PdAuS2 (R-3m); r²SCAN; mean Bader atomic volume of palladium: 14.7 Å³; mean Bader atomic volume of gold: 27.0 Å³; mean Bader atomic volume of sulfur: 19.4 Å³
LaCuSi (Immm); r²SCAN; 450 nm reflectance: 43 %; 550 nm reflectance: 47 %; 633 nm reflectance: 43 %; 650 nm reflectance: 43 %
tetragonal CdZnSi₂P₄ (I4̄, no. 82); GW (G0W0@r2SCAN); computed VBM–CBM gap: 2.25 eV
hexagonal Mn-Pd-Cu compound MnPdCu₆ (P6̄m2, no. 187); r²SCAN; color coordinate L*: 82; CIELAB a*: -1; yellowness (b*): 2; CIELAB chroma C*: 2
MoCrSi4 (C2/m); r²SCAN (remark: metallic, and in good metals electrons carry most of the heat); bulk-to-shear modulus ratio: 1.12; speed of longitudinal sound waves: 9.03 km/s; shear wave velocity: 5.76 km/s; mean acoustic wave velocity: 6.33 km/s; Debye temperature: 812 K; κ_min: 2.1 W m⁻¹ K⁻¹
orthorhombic Hf₂ZrGaN (hafnium zirconium gallium nitride) (Cmcm, no. 63); r²SCAN; 450 nm reflectance: 45 %; 550 nm reflectance: 47 %; 633 nm reflectance: 49 %; 650 nm reflectance: 49 %
orthorhombic Zr₃NiPt₂ZnGa₂ (Amm2, no. 38); r²SCAN; 450 nm reflectance: 52 %; 550 nm reflectance: 53 %; 633 nm reflectance: 58 %; 650 nm reflectance: 58 %
orthorhombic Cu₂HfGe (copper hafnium germanide) (Cmcm, no. 63); r²SCAN; mean Bader atomic volume of copper: 13.9 Å³; mean Bader atomic volume of hafnium: 14.1 Å³; mean Bader atomic volume of germanium: 17.4 Å³
rhombohedral Cs₂Pa₃OsO₁₂ (cesium protactinium osmium oxide) (R3̄m, no. 166); r²SCAN; volume per atom: 19.3 Å^3/atom
orthorhombic Sc-Fe-Al compound ScFeAl (Amm2, no. 38); r²SCAN; ΔEf: -0.37 eV/atom
monoclinic SrSbS₂I (P2₁/m, no. 11); r2SCAN+rVV10 shifted to the HSE06 gap; computed onset energy in excess of the band gap Eg: 0.37 eV; threshold energy for direct absorption of 10 per micrometer: 2.91 eV; 589 nm absorption coefficient due to k-conserving transitions: 0.00 per μm; η_max of an ideal 0.5 μm thick solar cell (direct transitions only): 6.0 %
hexagonal BiPd₂Te₂ (bismuth palladium telluride) (P6₃/mmc, no. 194); r2SCAN+rVV10; computed energy gap including spin-orbit interaction: 0.00 eV